First-principles data

At the rVV10 level, ordered SiS0.5Se1.5 in C2/m shows a CBM effective mass of 0.64 m₀. At the BEEF-vdW level, the (11-20) surface of Ti2Mo3 in R-3m (13.2 Å film) shows a computed band-gap energy of 0.00 eV. At the LDA level, CsKTaBr4I2 in I-4m2 shows a DOS within ~0.4 eV of E_F of 0.648 states/eV per atom. At the HSE06 level, a substitutional Al impurity at the B site in Li3ScB2O6 in P21/c (1 out of 8) shows a computed widest DOS gap near the Fermi level E_F of 6.748 eV and a computed gap between the highest occupied and lowest unoccupied levels of 6.748 eV. According to HISS, the (100) surface of Mo4Cr3 in I4/mmm (4.5 Å film) has a work function Φ of 3.80 eV. At the r2SCAN level, the Ca2Pd6Sb3(10-10) surface in P-62m (6.6 Å thick film) shows a DOS within ~0.2 eV of E_F of 0.674 states/eV per atom. At the r2SCAN level, W substituting for Mo in ZrNbMo in Imma (8.33% W) shows a DOS within ~0.4 eV of E_F of 1.051 states/eV per atom. According to HISS+SOC, the Ag2CdSiSeTe3(010) surface in Cm (17.5 Å thick film) has an electron affinity χ of 4.22 eV. At the HSE06 level, ordered In0.125Ga0.625Al0.25As in R3m shows a computed widest DOS gap near the Fermi level E_F of 1.024 eV and a computed gap between the highest occupied and lowest unoccupied levels of 1.024 eV. At the OFR2 level, the Rh4Cu(110) surface in I4/m (12.6 Å thick film) shows a work function Φ of 4.76 eV. According to PBEsol, Y2CuS2Te2O14 in P-1 has a formation energy of -1.93 eV/atom. According to r2SCAN, the YPd6Zn5(010) surface in Cmmm (12.3 Å thick film) has a ⟨d_NN⟩ of 2.655 Å, an extent of the slab's atomic coordinates along the surface normal of 10.74 Å and a shortest interatomic distance of 2.610 Å.